When Mn$_{13}$Al$_4$Sb$_2$Si$_2$O$_{28}$ (space group C2/m) is calculated with DFT-HSE06, the calculated least direct gap is 2.94 eV and the calculated band gap with spin-orbit coupling is 2.88 eV.

When Ba$_3$CdRuO$_6$ (space group R-3c) is calculated with DFT-HSE06, the calculated least direct gap is 1.79 eV.

When Li$_2$TlInCl$_6$ (space group R-3) is calculated with DFT-HSE06, the calculated least direct gap is 4.59 eV, the calculated band gap with spin-orbit coupling is 4.44 eV and the calculated least direct gap with spin-orbit coupling is 4.51 eV.

When Tl2SeS4 (space group C2/m) is calculated with r2SCAN+rVV10, the calculated least direct gap is 1.03 eV and the calculated band gap with spin-orbit coupling is 0.50 eV.

We ran DFT-HSE06 on Li$_6$WN$_4$ (space group P4$_2$/nmc) and found that its calculated least direct gap is 4.34 eV, its calculated band gap with spin-orbit coupling is 4.30 eV and its calculated least direct gap with spin-orbit coupling is 4.33 eV.

We ran DFT-HSE06 on melilite-type Eu$_2$MnSi$_2$O$_7$ and found that its calculated least direct gap is 2.14 eV.

When LaTiTeO$_6$ (space group P312) is calculated with DFT-HSE06, the calculated least direct gap is 0.98 eV.

We ran GW (G0W0@r2SCAN) on tetragonal CsAuCl3 perovskite (space group I4/mmm) and found that its calculated least direct gap is 1.18 eV, its quasiparticle weight at valence top is 0.69, its quasiparticle weight at conduction bottom is 0.69, its calculated band gap with spin-orbit coupling is 1.11 eV and its calculated least direct gap with spin-orbit coupling is 1.15 eV.

When In$_2$Te$_3$ (space group Cc) is calculated with DFT-HSE06, the calculated least direct gap is 1.21 eV, the calculated band gap with spin-orbit coupling is 1.02 eV and the calculated least direct gap with spin-orbit coupling is 1.02 eV. Measurements on In2Te3 (F-43m) find a smallest direct gap of 1.14 eV (298 K). Measurements on In2Te3 (α, F-43m) find a band gap of 1.1 eV (298 K).

We ran r2SCAN+rVV10 on C$_8$H$_{30}$N$_4$O$_{24}$Sc$_2$ (space group P-1) and found that its calculated least direct gap is 3.91 eV.

We ran r2SCAN+U on TlMn$_3$(BO$_3$)$_4$ (space group C2) and found that its calculated least direct gap is 1.18 eV and its calculated band gap with spin-orbit coupling is 0.80 eV.

When Na$_2$CrHf$_2$S$_6$ (space group C2/m) is calculated with DFT-HSE06, the calculated least direct gap is 1.41 eV and the calculated band gap with spin-orbit coupling is 1.41 eV.